First-principles data

crystal & case & functional & remark & segregation energy from substitutional solution in bulk rhodium (negative when the solute is bound) [eV] \\
\hline
Mn solute atom in the Σ7 (321)/[$\bar{1}$11] symmetric tilt GB in face-centred cubic Rh & substituting for Rh 0.5 Å from the boundary plane, one solute atom per 0.81 nm² & DFT (r2SCAN) & this method missed its lab check & 0.03 \\